DFT results

r²SCAN+rVV10 run on CoIrLaO6(11-20) surface in P312, trigonal, t_film = 5.0 Å finished: net moment = 0.6 μB/atom
DFT-r2SCAN run on TiNbO4 in Pmma, (100) surface, 7.8 Å film finished: net moment = 0.2 μB/atom
r²SCANh run on Mg2NiO4Zn in Cmmm, orthorhombic (remark: not the ground state) finished: net moment = 0.2 μB/atom
DFT-HSE06 run on Co5Pt2(001) surface in C2/m, monoclinic, t_film = 17.1 Å finished: net moment = 1.6 μB/atom
DFT-r2SCAN run on AlCo6Fe5, (001) thin film, around 12 Å thick, {110} surface in the parent cubic setting, substitutional Ni on the outermost Co sites finished: net moment = 1.9 μB/atom
GAM run on Au4Mn3(110) surface in I4/mmm, tetragonal, t_film = 11.7 Å (remark: not the ground state) finished: net moment = 1.8 μB/atom
DFT-PBEsol run on Co2CsS2(100) surface in I4/mmm, tetragonal, t_film = 3.7 Å finished: net moment = 0.2 μB/atom
TASK run on S2Se2VZr in P2/m, monoclinic, atomically thin sheet, 2 ML finished: net moment = 0.2 μB/atom
DFT-PBEsol run on copper(II) molybdate-III(001) surface in P-1, triclinic, t_film = 11.6 Å (remark: not the ground state; doubtful: two programs disagree under PBEsol) finished: net moment = 0.1 μB/atom
DFT-PBEsol run on AsMnRu2(110) surface in Fm-3m, cubic, t_film = 4.2 Å finished: net moment = 0.7 μB/atom
DFT-PBEsol run on Al3CoNiRh in P4mm, tetragonal finished: net moment = 0.1 μB/atom
HISS run on Ru2NiCu5 in P3m1, (11-20) surface, 3.9 Å film finished: net moment = 0.6 μB/atom
DFT-HSE06 run on americium(III) chloride in P6_3/m, hexagonal finished: net moment = 1.5 μB/atom
DFT-PBEsol run on β-manganese monoboride finished: net moment = 0.9 μB/atom; vs experiment: saturation moment per atom = 0.96 μB (extrapolated to 0 K)
v2-sregTM run on FePt2Au in P4/mmm, (110) surface, 7.8 Å film finished: net moment = 1.0 μB/atom
DFT-PBEsol run on CrNbS5 in P2_1/m, monoclinic, atomically thin sheet, 1L nanosheet finished: net moment = 0.4 μB/atom
DFT-PBEsol run on FeNiPd(100) surface in I4mm, tetragonal, t_film = 6.5 Å finished: net moment = 1.4 μB/atom
BEEF-vdW run on Co5Mn6Ni(001) surface in Immm, orthorhombic, t_film = 12.0 Å finished: net moment = 2.3 μB/atom
DFT-r2SCAN run on Br4Cl2MnTl2 in I4/mmm, tetragonal finished: net moment = 0.3 μB/atom
DFT-r2SCAN run on SrMn2F6 in P-31m, (10-11) surface, 7.0 Å film finished: net moment = 1.1 μB/atom
DFT-r2SCAN run on Fe2MnNi(11-20) surface in P-6m2, hexagonal, t_film = 4.9 Å finished: net moment = 2.7 μB/atom
r²SCAN+rVV10 run on lead iron tantalate(100) surface in I4/m, tetragonal, t_film = 8.4 Å (remark: not the ground state) finished: net moment = 0.5 μB/atom
DFT-PBEsol run on AlFe2Pt3(010) surface in Cmmm, orthorhombic, t_film = 11.7 Å finished: net moment = 1.1 μB/atom
DFT-PBEsol run on HfMnRuTi in F-43m, cubic finished: net moment = 0.1 μB/atom
HSE12s run on Zr3Co2Au in P4/mmm finished: net moment = 0.4 μB/atom
DFT-HSE06 run on RuNi2Cu in R3m, (11-20) surface, 5.1 Å film (remark: doubtful) finished: net moment = 0.9 μB/atom
HISS run on F6MoV(10-10) surface in R-3, rhombohedral, t_film = 4.5 Å finished: net moment = 0.6 μB/atom
WC run on BaO6RhTe in P312, trigonal finished: net moment = 0.1 μB/atom
HSE12s run on Fe9Ge(010) surface in C2/m, monoclinic, t_film = 7.9 Å finished: net moment = 2.8 μB/atom
rVV10 run on Fe3GeTe2 in P63/mmc, sheet, 1 layer finished: net moment = 1.1 μB/atom
HISS run on Co3Zn(11-20) surface in R-3m, rhombohedral, t_film = 3.8 Å (remark: doubtful: the cells may be in different spin or electronic states, so their differences needn't come from the stated change) finished: net moment = 1.4 μB/atom
DFT-HSE06 run on Rh2CoAl3 in P4/mmm, (101) surface, 11.1 Å film finished: net moment = 0.1 μB/atom